gas-phase ion-pair formation e⁻ + HfCp2F2 → HfCpF2⁺ + Cp⁻ + e⁻ | ωB97M-V//ωB97X-D3(BJ) (remark: not checked against measurements) | 0 K thermochemical limit for the reaction: 8.96 eV
the aqueous reaction CH3C(O)OOH + GeH2(SiH3)2 → CH3COOH + GeH(OH)(SiH3)2, undissociated molecules at 1 mol/L in pure water, no explicit solvent | LC-ωPBE-D3(BJ)/SMD//B3LYP-D4 (remark: checked against only a few measurements) | Gibbs free energy of reaction at 25 °C: -350.7 kJ/mol
surface step CH<sub>3</sub>C(C)C(C)CH* + O* → CH<sub>2</sub>C(C)C(C)CH* + OH* on the (10-11) face of ruthenium | rev-vdW-DF2 (remark: not checked against measurements) | reaction energy E<sub>rxn</sub>, non-interacting separate adsorbates: 0.34 eV
(111) surface of platinum with 25% of its fcc hollows occupied by oxygen in a 2×2 superstructure, surface Pt atom (bonded to 9 Pt; 1.3 Å below the surface's top heavy atom; one of 4 alike) | PBEsol ΔSCF on r²SCAN+rVV10 geometries | Fermi-referenced Pt 4f7/2 XPS binding energy calibrated to a single measured peak: 70.62 eV | Pt 4f7/2 binding energy shift relative to the substrate peak: -0.44 eV
α-cristobalite SiO2(101) with 4.9 single silanols per nm², C atom (in C9H17N2Zr; bonded to H, 2 C and Zr; one of 5 alike) of the adsorbed product of the step O-H* + ZrCp(NMe2)3 → O-Zr(C5H5)(NMe2)2* + HNMe2, coverage 0.61 per nm² | r²SCAN on r²SCAN+rVV10 geometries (remark: the product may have lower forms) | atoms-in-molecules (AIM) charge on C in the ground state: -0.15 e | q<sub>Bader</sub>(C) with the core hole (hole charge included): -1.29 e | Bader electrons gained by the adsorbate upon core-hole creation (overestimates the charge transfer): 0.09 | max–min spread in initial-state C 1s chemical shifts among like atoms: 0.09 eV
vacant O site near the boundary between non-crystalline SiO<sub>2</sub> and non-crystalline InGaZnO<sub>4</sub>, distance to interface 1 = 4.2 Å, in a-InGaZnO<sub>4</sub>, nearest neighbors 1 × Ga, 2 × In | HISS (remark: one site in one model; a metastable level in HSE06; the glass itself may hold the carrier; a nearby site is lower; a lower state of another sort isn't counted; a lower structure may be missing; the same calculation in HSE06 missed its lab check) | (+2/+1) charge transition level above the a-InGaZnO<sub>4</sub> VBM: 3.21 eV
CdAuSr in Pnma, geometry optimized at the r²SCAN level, axis convention b < a < c | DFT-PBEsol | product of bulk resistivity and electron mean free path for current along a, with constant mean free path: 21.0 ×10⁻¹⁶ Ω m² | ρ₀λ product along b (constant mean free path approximation): 14.5 ×10⁻¹⁶ Ω m² | product of bulk resistivity and electron mean free path for current along c, with constant mean free path: 21.0 ×10⁻¹⁶ Ω m² | ρ×λ figure of merit (constant mean free path, from the isotropic average of the conductivity tensor): 18.2 ×10⁻¹⁶ Ω m²
amorphous In-Ga-Zn-O (In:Ga:Zn = 4:2:3), O atom (bonded to 3 In and 1 Zn at 2.05 to 2.26 Å), defect-free, melt-quenched sample 1 | DFT-r2SCAN (remark: such values missed their lab check; a learned potential made the glass) | ¹⁷O quadrupolar coupling constant C_Q: -2.37 MHz | quadrupolar asymmetry parameter η<sub>Q</sub>: 0.25
indium zinc oxide (amorphous, 1 In per 1 Zn), In atom (bonded to 5 O; 2.07 Å from the defect) at an O vacancy (charge +2; the missing O was bonded to 1 In and 3 Zn; nearest metals Zn at 1.9 Å, In at 2.1 Å, Zn at 2.2 Å, Zn at 3.1 Å and Zn at 3.2 Å) | HSE06 on r²SCAN geometries (remark: such values missed their lab check, which had only other elements; a learned potential made the glass) | indium-115 quadrupolar coupling C_Q: -343 MHz
Si<sub>0.5</sub>Ge<sub>0.5</sub>(100) slab with one Si-bound OH and one Ge-bound H per dimer, alternating between the two sides of the row, surface Si atom (bonded to O and 2 Ge, and to O of the adsorbate; 1.1 Å below the adsorbate-free surface's top heavy atom) beside reacted MoO2Cl2 (split into Cl2MoO (on Ge and H) and O (on Ge and Si)), adsorbed at a surface density of 0.82 × 10¹⁴ per cm² | HSE06 ΔSCF on r²SCAN+rVV10 geometries (remark: its lab check passed, but had no case like this; one random arrangement of the alloy; other products may be lower) | Si 2p3/2 binding energy (referenced to the vacuum level of the adsorbate-free surface, calibrated to one measured line): 105.26 eV | Si 2p3/2 binding energy shift relative to the substrate peak: 1.53 eV
pseudomorphic Nb on clean TaC(100) | rev-vdW-DF2 (remark: the same calculation in r2SCAN+rVV10 missed its lab check on wetting) | formation energy per atom of monolayer 1 relative to the unstrained bulk metal (negative = wetting): 0.49 eV | Δγ for the first monolayer, bulk-metal reference: 0.79 J/m²
m-HfO<sub>2</sub> (111) slab in vacuum (P21/c, 5 cation layers), each face with 2 O exchanged for NH per 49 Å² | r²SCAN+rVV10 (remark: not checked against measurements) | surface energy σ (mean of both faces, relative to the crystal and free NH3 and H2O at 0 K): 2.35 J/m² | energy measured from bulk monoclinic (P21/c) and reservoirs of free NH<sub>3</sub> and H<sub>2</sub>O at 0 K: 713.7 meV per cation | ΔE<sub>rxn</sub> of the bare slab with NH<sub>3</sub>, evolving H<sub>2</sub>O, per O exchanged for NH (negative if exothermic): 0.946 eV
aqueous cleavage of the Ga-O bond of Ga(OH)2(H2O)-OZn(OH)(H2O)2 (a cluster model of an oxide of In, Ga, Zn or Sn, such as IGZO or ITO) by OH⁻, 3 extra explicit H2O, [etchant] = 1 M, hydrolysis pathway | B3LYP-D4/C-PCM (remark: this method missed its lab check; the metal has fewer neighbors than in many solids, so may react far more easily than its film; the metal may hold too few waters; ωB97M-V's barriers on metals are below measured ones; forms with a further bridge, which can be much lower, were left out) | free energy difference at 25 °C between the two points that fix the ωB97M-V barrier (upper minus lower): 44.0 kJ/mol
oxidative addition reaction RhCl(CO)<sub>2</sub> + N<sub>2</sub>H<sub>4</sub> → Rh(NH<sub>2</sub>)<sub>2</sub>Cl(CO)<sub>2</sub> in the gas phase | transition-state theory with Eckart tunneling on ωB97M-V//ωB97X-D3(BJ) (remark: this method missed its lab check on rates; spin-contaminated; may be far slower at low pressure; the pair may be trapped as a complex) | log10 of the high-pressure-limit rate constant (cm³ molecule⁻¹ s⁻¹) at 100 °C: -24.7 | log10 of the high-pressure-limit rate constant (cm³ molecule⁻¹ s⁻¹) at 200 °C: -22.6 | log10 of the high-pressure-limit rate constant (cm³ molecule⁻¹ s⁻¹) at 300 °C: -21.1 | log10 of the high-pressure-limit rate constant (cm³ molecule⁻¹ s⁻¹) at 400 °C: -20.0
amorphous In-Ga-Zn oxide (In:Ga:Zn = 1:3:2), In atom (neighbours O at 2.06, 2.07, 2.14, 2.16 and 2.34 Å; nearest metal In at 3.34 Å; 3.65 Å from the defect) at an O vacancy holding one H (charge 0; as H on metal; the missing O was bonded to 2 Ga and 1 Zn; nearest metals Ga at 1.7 Å, Zn at 1.9 Å, Ga at 1.9 Å, Ga at 2.9 Å and Zn at 3.5 Å) | LAK on r²SCAN geometries (remark: not checked against measurements; a learned potential made the glass; the isotropic part lacks core polarization; this form is never the stable one in HSE06) | A<sub>iso</sub>(¹¹⁵In): 38.7 MHz | ¹¹⁵In hyperfine interaction along the principal axis of weakest coupling: 37.3 MHz | principal value of A(¹¹⁵In) with the second-largest magnitude: 37.7 MHz | ¹¹⁵In hyperfine coupling tensor principal component (largest in magnitude): 40.9 MHz
•Si≡O3 defect near the interface of SiO<sub>2</sub> on Si-strained Si<sub>0.5</sub>Ge<sub>0.5</sub>(001), 3.6 Å into the amorphous SiO2 from interface 2, total charge 0, reaction: Si• + HCl → Si-Cl + H | RPBE (remark: one path at one site in one model; an end point may not be fully relaxed; not checked against measurements) | forward activation energy: 0.28 eV | reverse reaction barrier: 0.49 eV | total-energy change from initial to final state: -0.21 eV
β-Ga<sub>2</sub>O<sub>3</sub> in C2/m, Mn<sub>Ga</sub>, charge +1, spin 3/2, on the Ga site with 6 O at a mean 2.00 Å, about Cs symmetry, nucleus: Ga with 6 O at 1.92 to 2.13 Å, 3.1 Å from the atom with the most spin, mean of 2 alike | r²SCAN on HSE06 geometries | C<sub>Q</sub>(⁶⁹Ga): 10.4 MHz | site spin magnetisation (Voronoi-cell integration): 0.004 electrons
atomic silicon adsorbed as a layer on Ni/Si-terminated NiSi(111), lateral cell area: 1.16 nm² | rev-vdW-DF2 (remark: at best metastable in rev-vdW-DF2) | Φ at 13.8 adsorbates per nm²: 4.37 eV | Bader net charge per adsorbed species (mean) at 13.8/nm²: 0.06 e | Φ at 15.5 adsorbates per nm²: 4.37 eV | Bader net charge per adsorbed species (mean) at 15.5/nm²: 0.05 e
O interstitial in 1:4:1 (In:Ga:Zn) amorphous In-Ga-Zn oxide, at a site where it rests at charge 0 as a peroxide ion, with O bonded to Ga at 1.91 Å, Zn at 1.94 Å, and O bonded to Ga at 1.86 Å, In at 2.26 Å | DFT-r2SCAN (remark: a learned potential made the glass; not checked against measurements, and a related check on crystals missed; a single hole may be bound too weakly; one site in one model; includes a lasting rearrangement of the glass) | U_eff: -0.63 eV
Si(111) with each topmost Si atom capped by a single H, gain peak (mostly the N-C stretch of CH2 bonded to C and N) in the infrared difference spectrum (after less before, reacting groups only, field normal to the surface, 20 cm-1 line width) of the step Si-H* + Hf(NEtMe)4 → Si-Hf(NEtMe)3* + HNEtMe, A<sub>cell</sub> = 1.2 nm² | r²SCAN+rVV10 (remark: not checked against measurements; this method's intensities are noisy on Si and Ge, and weak ones by twofold or more; the product may have lower forms) | infrared intensity per cell of a single line as high as the gain peak: 13 km/mol
indium zinc oxide (amorphous, 1 In per 2 Zn), Zn atom (bonded to 4 O; to 5 O without the defect; 3.51 Å from the defect) at an O vacancy holding one H (charge +1; as H on metal; the missing O was bonded to 2 In and 2 Zn; nearest metals Zn at 1.9 Å, In at 2.1 Å, In at 2.3 Å, Zn at 2.9 Å and Zn at 3.5 Å) | DFT-r2SCAN (remark: not checked against measurements; a learned potential made the glass; without the cell's charged background, about 0.2 eV higher per unit of positive charge; with the core hole its sign may differ) | initial-state ΔBE(Zn 1s) vs. the Zn mean in the defect-free film: 0.07 eV | Zn 1s binding energy shift without final-state effects, relative to the same atom in the absence of the defect: 0.07 eV
solution-phase reaction H<sub>3</sub>PO<sub>4</sub> + SiF<sub>2</sub>(OH)(NHSiH<sub>3</sub>) → SiH<sub>3</sub>(NH<sub>2</sub>) + SiF<sub>2</sub>(OH)(OP(O)(OH)<sub>2</sub>) with water as the solvent, 1 M in pure H2O, no dissociation, no explicit solvent waters | DLPNO-CCSD(T)/CBS//B3LYP-D4 plus ωB97M-V/SMD solvation (remark: checked against only a few measurements) | Gibbs free energy of reaction at 25 °C: -12.9 kJ/mol
a 5-atom Ti cluster on monolayer h-BN, unreacted with the surface | r²SCAN+rVV10 (remark: this method missed its lab check) | energy of the heaped or upright form less the flat-lying form: -0.45 eV
amorphous InGaZnO4 (cooled at 3 K/ps), O atom (bonded to 2 In, 1 Ga and 1 Zn at 1.90 to 2.27 Å) (the lower in coupling of 2 such), defect-free, quenched sample 8 | LAK on r²SCAN geometries (remark: such values missed their lab check; a learned potential made the glass) | ¹⁷O quadrupolar coupling constant C_Q: -3.60 MHz